DFT results

In3GaS4 [Cm], sheet, 2 layers by SevenNet-l3i5+D3(BJ) (machine-learned potential) → cleavage energy 0.26 J/m2
cadmium chloride CdCl₂ [R3̄m], two-dimensional structure, thickness of 2 layers by MACE-MPA-0+D3(BJ) (machine-learned potential) → cleavage energy 0.21 J/m2
cadmium tin oxide CdSn₃O₄ [Amm2], two-dimensional structure, thickness 1 layer by PBE+D3(BJ) → cleavage energy 0.56 J/m2
tantalum palladium sulfide Ta₂PdS₆ [C2/m], two-dimensional structure, thickness 1 layer by PBE+D3(BJ) → cleavage energy 0.51 J/m2
Janus SnSSe [P3m1], two-dimensional structure, thickness 1 layer by DFT (LDA) → cleavage energy 0.20 J/m2
1T-SnSe₂, two-dimensional structure, thickness of 2 layers by PET-OMat-S+D3(BJ) (machine-learned potential) → cleavage energy 0.39 J/m2
W2Se3S [Cm], sheet, 2 layers by r²SCAN+D3(BJ) → cleavage energy 0.46 J/m2
In3TeSeS [Cm], sheet, 3 layers by PBE+D3(BJ) → cleavage energy 0.29 J/m2
WSSe [P-3m1], sheet, 1 layer by PBE+D3(BJ) → cleavage energy 0.57 J/m2
PtSnS₂Se₂ [Pm], two-dimensional structure, thickness 1 layer by MACE-MPA-0+D3(BJ) (machine-learned potential) → cleavage energy 0.47 J/m2
BiSbSeTe₂ [R3m], two-dimensional structure, thickness 1 layer by PET-OMat-S+D3(BJ) (machine-learned potential) → cleavage energy 0.39 J/m2
InBiSe₂Te [R3m], two-dimensional structure, thickness of 2 layers by optB86b-vdW → cleavage energy 0.36 J/m2
tetragonal BiOCl, two-dimensional structure, thickness of 2 layers by PBE+D3(BJ) → cleavage energy 0.44 J/m2
MoSeTe [P6₃mc], two-dimensional structure, thickness 1 layer by DFT (LDA) → cleavage energy 0.28 J/m2
α-SnO [P4/nmm], sheet, 3 layers by DFT (LDA) → cleavage energy 0.57 J/m2
HfSSe [R3m], two-dimensional structure, thickness of 3 layers by SevenNet-l3i5+D3(BJ) (machine-learned potential) → cleavage energy 0.43 J/m2
TiS3 [P21/m], sheet, 2 layers by rev-vdW-DF2 → cleavage energy 0.39 J/m2
BiSbBr6 [R3], sheet, 2 layers by PBE+D3(BJ) → cleavage energy 0.19 J/m2
WSTe [R3m], sheet, 2 layers by DFT (LDA) → cleavage energy 0.36 J/m2
Ga₂In₂S₃Te [Cm], two-dimensional structure, thickness of 2 layers by PET-OMAD-S+D3(BJ) (machine-learned potential) → cleavage energy 0.40 J/m2
Au₂MgSiS₄ [Pmn2₁], two-dimensional structure, thickness 1 layer by PET-MAD-S 1.6+D3(BJ) (machine-learned potential) → cleavage energy 0.41 J/m2
SnSiS₂Se₂ [Pm], two-dimensional structure, thickness of 2 layers by PET-OMat-S+D3(BJ) (machine-learned potential) → cleavage energy 0.33 J/m2
copper tin oxide CuSnO₂ [P4mm], two-dimensional structure, thickness 1 layer by rev-vdW-DF2 (remark: doubtful) → cleavage energy 0.28 J/m2
Sb2Se2Te [R3m], sheet, 1 layer by r²SCAN+D3(BJ) → cleavage energy 0.35 J/m2